HfSi, (100)-oriented film, thickness ~14 Å, Zr replacing the outermost Hf atoms by DFT (PBEsol) → electronic density of states near the Fermi level (within about 0.2 eV) 0.533 states/eV per atom
(11-20) PtCs2C2 surface in P-3m1, trigonal, 8.4 Å thick film by HSE06@PBE → E_vac − E_VBM 2.9 eV
Ta2N in P-31m, neutral N vacancy (site 1 of 2), 27-atom cell, N-rich by rSCAN (remark: doubtful: it includes the strain energy of another functional's geometry) → E_form 3.6 eV
(010) monoclinic HfO2 surface in P21/c, monoclinic, 5.2 Å thick film by DFT (PBE) → E_vac − E_VBM 3.9 eV
ZrSnMgSrO6 in I-4, tetragonal by rigid-ion Morse (force field) (remark: doubtful: the cell and its end members may not have kept one structure) → mixing energy relative to Sr2SnZrO6 and Mg2SnZrO6 in the I4/m structure -0.170 meV/atom
Al2ScYN4 in Pmm2, orthorhombic by PET-MAD-S 1.6 (machine-learned potential) → ΔHf -1.6 eV atom⁻¹
(001) ordered Hf0.5Zr0.5O2 surface in P21/m, monoclinic, 21.4 Å thick film by HSE06@PBE (remark: doubtful: the cells may differ in a second way, such as a distortion that only some of them made, so their differences needn't come from the stated change) → calculated minimum vertical band gap 5.560 eV
NbVO5 in Cm, (010) surface, 3.7 Å film by r2SCAN meta-GGA → mean distance to the closest neighbouring atom 1.745 Å, film thickness t from the outermost nuclear positions 2.728 Å, minimum interatomic distance 1.618 Å
(11-20) ordered Hf0.5Zr0.5 surface in P-6m2, hexagonal, 9.5 Å thick film by r2SCAN meta-GGA → surface formation energy 1.9 J m-2
(11-20) Al2CS surface in P3m1, trigonal, 5.2 Å thick film by DFT (PBE) → mean distance to the closest neighbouring atom 2.005 Å, film thickness t from the outermost nuclear positions 3.821 Å, minimum interatomic distance 1.854 Å
CaMnSi in P4/nmm, (100) surface, 5.8 Å film by DFT (PBEsol) → calculated band gap 0.0 eV
TiCo2NiSi5 in Imm2, neutral Si vacancy (next to 3 Co, 1 Ni and 6 Si), 36-atom cell, from the pure elements by r2SCAN+rVV10 (remark: doubtful: it includes the strain energy of another functional's geometry) → E_form 2.6 eV
(110) NiCo2Ir surface in Pmmm, orthorhombic, 8.4 Å thick film by revPBE (remark: not the ground state) → electronic density of states near the Fermi level (within about 0.2 eV) 1.535 states/eV per atom, spin polarization around the Fermi energy -42.37 %, maximum site-projected spin moment 1.797 Bohr magnetons
(11-20) AlScP2 surface in P3m1, trigonal, 4.0 Å thick film by DFT (PBEsol) → CBM depth below vacuum 3.6 eV
Y2ScInN4 in Cm by DFT (PBE) → orientationally averaged effective hole mass (harmonic average) 0.552 m_e, GH 95.18 GPa, Young's modulus (Voigt–Reuss–Hill average) 238.4 GPa, νH 0.252, polycrystalline longitudinal elastic wave velocity vl 6.909 km s⁻¹
Co2NiGe2 in P3m1, trigonal by DFT-LDA → electronic density of states near the Fermi level (within about 0.4 eV) 0.882 states/eV per atom